DFT results

Crystal & Space group & Case & Method & Remark & Result \\
\hline
4H-silicon carbide & No. 186 & B-for-C substitution adjacent to a missing Si atom, on the hexagonal site of C and the hexagonal site of Si, net spin 0 μB at charge +1 and 1 μB at charge 0 & HISS & one charge is never the lowest (negative U); the same atoms are lower as another defect; the spin is unsure; it has rearranged away from the named sites; such values missed their lab check & classical (Franck-Condon) emission energy for radiative electron capture at charge +1 0.52 eV; vertical photoionization energy for electron emission from charge state 0 1.73 eV; vertical optical emission energy, defect to valence band, charge 0 before capture 1.95 eV; vertical absorption energy for exciting a valence band electron to the defect at charge +1 3.16 eV \\
HfZrO4 & Pc & Al on Zr's site next to interstitial H, net spin 1 μB at charge -1 and 0 μB at charge -2, in a metastable form at charge -1 & HSE & one charge is never the lowest (negative U); the host also self-traps holes; such energies were too low in their lab check & vertical optical emission energy, defect to valence band, charge -2 before capture 0.63 eV; vertical absorption energy for exciting a valence band electron to the defect at charge -1 4.92 eV \\
cubic zinc sulfide & - & N-for-S substitution, net spin 1 μB at charge +2 and 0 μB at charge +1 & r²SCAN & it has rearranged away from the named sites; one charge would lose its carrier to a band; such energies were too low in their lab check & classical (Franck-Condon) emission energy for radiative electron capture at charge +2 2.11 eV; vertical absorption energy for exciting a valence band electron to the defect at charge +2 0.60 eV \\
wurtzite aluminum nitride & - & Pd-for-Al substitution, net spin 3 μB at charge 0 and 2 μB at charge -1 & HISS & such values missed their lab check & classical (Franck-Condon) emission energy for radiative electron capture at charge 0 3.20 eV; vertical photoionization energy for electron emission from charge state -1 4.43 eV; vertical optical emission energy, defect to valence band, charge -1 before capture 2.18 eV; vertical absorption energy for exciting a valence band electron to the defect at charge 0 3.42 eV \\
alpha-alumina & - & Ga-for-Al substitution adjacent to a missing O atom, net spin 0 μB at charge +2 and 1 μB at charge +1, in a metastable form at charge +1 & HSE & one charge is never the lowest (negative U); such energies were too low in their lab check & classical (Franck-Condon) emission energy for radiative electron capture at charge +2 3.11 eV; vertical photoionization energy for electron emission from charge state +1 6.15 eV; vertical optical emission energy, defect to valence band, charge +1 before capture 1.97 eV; vertical absorption energy for exciting a valence band electron to the defect at charge +2 5.00 eV \\
wurtzite GaN & P63mc & vacancy of Ga next to interstitial F, net spin 2 μB at charge 0 and 1 μB at charge -1 & r²SCAN & the same atoms are lower as another defect; the spin is unsure; such energies were too low in their lab check & classical (Franck-Condon) emission energy for radiative electron capture at charge 0 0.88 eV; vertical photoionization energy for electron emission from charge state -1 1.61 eV; vertical optical emission energy, defect to valence band, charge -1 before capture 0.75 eV; vertical absorption energy for exciting a valence band electron to the defect at charge 0 1.49 eV \\
α-quartz silica & - & As-for-Si substitution adjacent to a C-for-O substitution, net spin 0 μB at charge +1 and 1 μB at charge 0 & r²SCAN & it has rearranged away from the named sites; the same atoms are lower as another defect; such energies were too low in their lab check & classical (Franck-Condon) emission energy for radiative electron capture at charge +1 3.12 eV; vertical photoionization energy for electron emission from charge state 0 5.83 eV; vertical optical emission energy, defect to valence band, charge 0 before capture 0.78 eV; vertical absorption energy for exciting a valence band electron to the defect at charge +1 3.49 eV \\
wurtzite zinc oxide & - & vanadium-for-Zn substitution, net spin 0 μB at charge +3 and 1 μB at charge +2 & HSE & such energies were too low in their lab check & classical (Franck-Condon) emission energy for radiative electron capture at charge +3 0.70 eV; vertical absorption energy for exciting a valence band electron to the defect at charge +3 1.84 eV \\
monoclinic zirconia & No. 14 & Sc-for-Zr substitution, net spin 1 μB at charge 0 and 0 μB at charge -1 & HSE & the same atoms are lower as another defect; such energies were too low in their lab check & classical (Franck-Condon) emission energy for radiative electron capture at charge 0 3.37 eV \\
diamond (carbon) & - & S on a lattice site adjacent to H at an interstitial site, net spin 0 μB at charge +1 and 1 μB at charge 0 & DD-r²SCAN & such values missed their lab check & classical (Franck-Condon) emission energy for radiative electron capture at charge +1 1.05 eV; vertical photoionization energy for electron emission from charge state 0 2.01 eV; vertical optical emission energy, defect to valence band, charge 0 before capture 3.57 eV; vertical absorption energy for exciting a valence band electron to the defect at charge +1 4.54 eV \\
β-silicon nitride & No. 176 & Si antisite on the N site adjacent to H at an interstitial site, on the N site with 3 Si neighbours at a mean 1.73 Å, net spin 0 μB at charge +2 and 1 μB at charge +1, in a metastable form at charge +1 & r²SCAN & one charge is never the lowest (negative U); the pair isn't bound at some charges; such energies were too low in their lab check & classical (Franck-Condon) emission energy for radiative electron capture at charge +2 1.71 eV; vertical photoionization energy for electron emission from charge state +1 4.21 eV; vertical optical emission energy, defect to valence band, charge +1 before capture 0.78 eV; vertical absorption energy for exciting a valence band electron to the defect at charge +2 3.27 eV \\
hexagonal La2O3 & P-3m1 & Fe on La's site, net spin 5 μB at charge 0 and 4 μB at charge -1 & HISS & the host also self-traps holes; such values missed their lab check & vertical optical emission energy, defect to valence band, charge -1 before capture 1.43 eV; vertical absorption energy for exciting a valence band electron to the defect at charge 0 4.77 eV \\